First-principles data

K3Ba5Pt4Zn3C12P (space group P3m1) by r2SCAN+rVV10 → density 5.43 g/cm³, energy above competing phases 24 meV/atom, cohesive energy 5.39 eV/atom, states at Fermi level 0.31 per eV per atom